Calculated properties

* cubic InAl$_3$P$_4$ [P$\bar{4}$3m], Na dopant on an Al site, chemically ordered alloy: DD-RSH-CAM (remark: a charge may not be stable) E(+/4+) - E$_{VBM}$ 0.19 eV, E$_{CBM}$ - E(+/4+) 2.36 eV
* luzonite Ga3AlAs4 [P-43m], Ge on Al's site, an ordered alloy: DD-RSH-CAM (remark: this method missed its lab check) E(0/+) - E$_{VBM}$ 1.75 eV, E$_{CBM}$ - E(0/+) 0.14 eV
* corundum (Al$_2$O$_3$), O self-interstitial complexed with a La dopant on an Al site, lowest-energy configuration for each charge state: HSE06 (remark: not checked against measurements) E(0/+) - E$_{VBM}$ 1.42 eV, pressure dependence of the (+1/0) level above E$_V$, d(E$_T$ − E$_V$)/dP -3 meV/GPa, pressure dependence of the (+1/0) level depth below E$_C$, d(E$_C$ − E$_T$)/dP 54 meV/GPa
* monoclinic HfO$_2$ [P2$_1$/c], S dopant on an O site complexed with a Ba dopant on a Hf site, lowest-energy configuration for each charge state: DD-r2SCAN (remark: its two charges lie on unlike sites or axes; not checked against measurements) E(0/2+) - E$_{VBM}$ 2.70 eV, pressure dependence of the (+2/0) level above E$_V$, d(E$_T$ − E$_V$)/dP 0 meV/GPa, pressure dependence of the (+2/0) level depth below E$_C$, d(E$_C$ − E$_T$)/dP 8 meV/GPa
* cubic BN [F$\bar{4}$3m], Cu dopant on a B site, spin-polarized, total moment 2 μB at charge state 0 and 1 μB at charge state -1, not the lowest-energy structure but a metastable one at charge state 0: DD-r2SCAN E(−/0) - E$_{VBM}$ 2.22 eV, E$_{CBM}$ - E(−/0) 4.46 eV
* interstitial Ir in organosilicate glass (SiCOH), CH3/Si = 1/3, energetically preferred site of each cell, arithmetic mean over cells: r2SCAN+rVV10 on r2SCAN geometries (remark: not checked against measurements; the glass is a bond-switching model) E(0/+) - E$_{VBM}$ 2.59 eV, E(−/0) - E$_{VBM}$ 3.99 eV
* MgZn3Se4 [P-43m], C on Mg's site, an ordered alloy: G0W0 from r2SCAN + r2SCAN relaxation energies (remark: a charge may not be stable; the host's gap may be too narrow; not converged with the cell's size; not checked against measurements) E(0/+) - E$_{VBM}$ 1.47 eV, E(−/0) - E$_{VBM}$ 1.72 eV, E(2−/−) - E$_{VBM}$ 2.62 eV
* diamond cubic Si [Fd-3m], Ge on Si's site next to interstitial F, net spin 1 μB at charge 0 and 0 μB at charge -1, in a metastable form at charge 0: HSE06 (remark: one charge is never the lowest (negative U); the pair isn't bound at some charges) E(−/0) - E$_{VBM}$ 0.05 eV, E$_{CBM}$ - E(−/0) 1.09 eV
* PbZrO3 [Pbam], interstitial Pt: HSE06 (remark: a lower state may be missing; spin-orbit coupling matters here, and is left out; less sure for a partly filled d or f shell; the host's gap is unsure; this method missed its lab check) E(3+/4+) - E$_{VBM}$ 0.73 eV, E$_{CBM}$ - E(3+/4+) 3.20 eV, E(2+/3+) - E$_{VBM}$ 1.07 eV, E$_{CBM}$ - E(2+/3+) 2.85 eV, E(0/2+) - E$_{VBM}$ 2.08 eV, E$_{CBM}$ - E(0/2+) 1.85 eV
* cubic CaF$_2$, Au dopant on a Ca site: r2SCAN with HSE06 band edges (remark: spin-orbit coupling matters here, and is left out; less sure for a partly filled d or f shell; the host's gap may be too narrow; this method missed its lab check) E(0/+) - E$_{VBM}$ 2.71 eV, E$_{CBM}$ - E(0/+) 6.73 eV, E(−/0) - E$_{VBM}$ 4.37 eV, E$_{CBM}$ - E(−/0) 5.08 eV
* cubic MgZn$_7$Se$_8$ [F$\bar{4}$3m], Cl dopant on a Se site, ordered alloy, 16e, local environment 3Zn+1Mg, average bond 2.47 Å: r2SCAN with HSE06 band edges + a hydrogenic model with r2SCAN's band mass (remark: the host's gap may be too narrow; this method missed its lab check) E(0/+) - E$_{VBM}$ 2.47 eV, E$_{CBM}$ - E(0/+) 0.02 eV
* 4H-SiC [P63mc], vacancy of Si next to interstitial F, on the hexagonal site of Si, net spin 0 μB at charge +1 and 1 μB at charge 0: r2SCAN (remark: the same atoms are lower as another defect; the spin is unsure; this method missed its lab check) E(0/+) - E$_{VBM}$ 0.02 eV, E$_{CBM}$ - E(0/+) 2.58 eV
* additional rhodium atom in the amorphous TiO$_2$ matrix, energetically preferred site of each cell, arithmetic mean over cells: HSE06 on r2SCAN geometries (remark: not checked against measurements; a learned potential made the glass) E(2+/3+) - E$_{VBM}$ 2.72 eV, E(+/2+) - E$_{VBM}$ 2.75 eV
* anatase (TiO$_2$), Zn dopant on a Ti site, N↑ − N↓ equivalent to 2 μB at q = +2 and 1 μB at q = +1: HISS (remark: the same atoms are lower as another defect; the host itself traps this carrier about as well; this method missed its lab check) E(+/2+) - E$_{VBM}$ 1.13 eV, E$_{CBM}$ - E(+/2+) 3.33 eV
* wurtzite AlN, N vacancy complexed with a S dopant on a N site, lowest-energy configuration for each charge state: HSE06 (remark: not checked against measurements) E(−/0) - E$_{VBM}$ 4.92 eV, pressure dependence of the (0/-1) level above E$_V$, d(E$_T$ − E$_V$)/dP 8 meV/GPa, pressure dependence of the (0/-1) level depth below E$_C$, d(E$_C$ − E$_T$)/dP 36 meV/GPa
* wurtzite GaN [P63mc], Be on Ga's site next to Zn on Ga's site, in its lowest form at each charge: r2SCAN (remark: the pair may not be bound; not checked against measurements) E(2−/−) - E$_{VBM}$ 0.73 eV, pressure dependence of the (-1/-2) level above E$_V$, d(E$_T$ − E$_V$)/dP 5 meV/GPa, pressure dependence of the (-1/-2) level depth below E$_C$, d(E$_C$ − E$_T$)/dP 31 meV/GPa
* adjacent substitutional niobium (on the molybdenum site) and phosphorus (on the sulfur site) in free-standing monolayer 2H-MoS$_2$: r2SCAN+rVV10 with spin–orbit coupling (remark: such values missed their lab check) E(−/0) - E$_{VBM}$ 0.57 eV, E$_{CBM}$ - E(−/0) 1.16 eV, Fermi-level position of the 0/-1 charge-state transition, with the vacuum level as zero -5.55 eV, E(2−/−) - E$_{VBM}$ 1.66 eV, E$_{CBM}$ - E(2−/−) 0.07 eV, Fermi-level position of the -1/-2 charge-state transition, with the vacuum level as zero -4.47 eV
* A-type La$_2$O$_3$, F dopant on an O site, 6-fold La-coordinated O site, mean distance 2.73 Å, total magnetic moment 1 μB for q = 0 and 0 μB for q = -1, metastable configuration for q = -1: HISS (remark: the host itself traps this carrier about as well; this method missed its lab check) E(−/0) - E$_{VBM}$ 5.73 eV, E$_{CBM}$ - E(−/0) 0.17 eV
* zincite (ZnO), P dopant on an O site, spin-polarized, total moment 0 μB at charge state +3 and 1 μB at charge state +2, not the lowest-energy structure but a metastable one at charge state +3: r2SCAN (remark: the same atoms are lower as another defect; it has rearranged away from the named sites; one charge is never the lowest (negative U); this method missed its lab check) E(2+/3+) - E$_{VBM}$ 0.96 eV, E$_{CBM}$ - E(2+/3+) 0.30 eV
* zinc-blende SiGe [F-43m], Tc on Si's site, an ordered alloy, in its lowest form at each charge: r2SCAN (remark: not checked against measurements) E(−/0) - E$_{VBM}$ 0.21 eV, pressure dependence of the (0/-1) level above E$_V$, d(E$_T$ − E$_V$)/dP -6 meV/GPa, pressure dependence of the (0/-1) level depth below E$_C$, d(E$_C$ − E$_T$)/dP -11 meV/GPa
* monoclinic ZrO$_2$, O vacancy complexed with a Ca dopant on a Zr site, lowest-energy configuration for each charge state: DD-r2SCAN (remark: its two charges lie on unlike sites or axes; not checked against measurements) E(−/0) - E$_{VBM}$ 4.58 eV, pressure dependence of the (0/-1) level above E$_V$, d(E$_T$ − E$_V$)/dP 9 meV/GPa, pressure dependence of the (0/-1) level depth below E$_C$, d(E$_C$ − E$_T$)/dP -7 meV/GPa
* rhombohedral Pb$_2$ZrTiO$_6$ [R3m], As dopant on an O site, Wyckoff 9b, neighbors Zr ×1, Ti ×1, Pb ×1, avg. distance 2.19 Å: r2SCAN with HSE06 band edges (remark: an unsure finite-size correction; the host's gap is unsure; this method missed its lab check) E(5+/7+) - E$_{VBM}$ 1.03 eV, E$_{CBM}$ - E(5+/7+) 2.85 eV
* HfZrO4 [Pc], vacancy of O next to interstitial H, on the O site with 2 Hf + 2 Zr neighbours at a mean 2.19 Å, net spin 1 μB at charge 0 and 0 μB at charge -1, in a metastable form at charge 0: DD-r2SCAN (remark: one charge is never the lowest (negative U)) E(−/0) - E$_{VBM}$ 5.18 eV, E$_{CBM}$ - E(−/0) 1.15 eV
* β-Ga$_2$O$_3$, Zn dopant on a Ga site complexed with a Fe dopant on a Ga site, lowest-energy configuration for each charge state: r2SCAN (remark: not checked against measurements) E(−/0) - E$_{VBM}$ 1.12 eV, pressure dependence of the (0/-1) level above E$_V$, d(E$_T$ − E$_V$)/dP 21 meV/GPa, pressure dependence of the (0/-1) level depth below E$_C$, d(E$_C$ − E$_T$)/dP 24 meV/GPa